We ran strained cells' stresses (r2SCAN+rVV10) on MgHg3Te4 (P-43m) (temperature: 600, bands: hse06, carriers: holes, doping: 19) and found that its longitudinal elastic stiffness given to AMSET is 59 GPa.
We ran r2SCAN+U on Cu2NiTiO4 (P2/c) and found that its magnetization M is 0.00 μB per atom.